{"compound": "monoclinic hafnia", "system": "H_{i}-La_{Hf} pair, charge +1, spin 1/2, about C1 symmetry, nucleus: Hf with 7 O at 2.02 to 2.28 Å, 3.91 Å from the atom with the most spin", "method": "DD-PBE0 on HSE06 geometries", "remark": "the isotropic part lacks core polarization", "isotropic ¹⁷⁷Hf hyperfine coupling a [MHz]": 4.50, "axial ¹⁷⁷Hf hyperfine coupling b (A∥ = a + 2b) [MHz]": 3.35}
{"compound": "hafnium orthosilicate (HfSiO4)", "space_group": "I41/amd, no. 141", "system": "V_{Si}, charge -2, spin 1, about C2 symmetry, nucleus: Hf with 8 O at 1.93 to 2.37 Å, 4.42 Å from the atom with the most spin, mean of 2 alike", "method": "r²SCAN on HSE06 geometries", "remark": "this charge is never the stable one; the isotropic part lacks core polarization", "isotropic ¹⁷⁷Hf hyperfine coupling a [MHz]": 4.62, "axial ¹⁷⁷Hf hyperfine coupling b (A∥ = a + 2b) [MHz]": 0.56}
{"compound": "HZO (HfZrO4)", "space_group": "Pc, no. 7", "system": "H_{i}-C_{O} pair, polar orthorhombic phase, Hf and Zr in alternate (001) planes, charge 0, spin 1/2, on the O site with 2 Hf and 1 Zr at a mean 2.11 Å, about C1 symmetry, nucleus: Hf with 6 O at 2.05 to 2.23 Å, 1 C at 2.29 Å and 1 H at 2.48 Å, 2.29 Å from the atom with the most spin", "method": "PBEsol on HSE06 geometries", "remark": "this charge is never the stable one; the isotropic part lacks core polarization", "isotropic ¹⁷⁷Hf hyperfine coupling a [MHz]": 88.5, "axial ¹⁷⁷Hf hyperfine coupling b (A∥ = a + 2b) [MHz]": 13.0}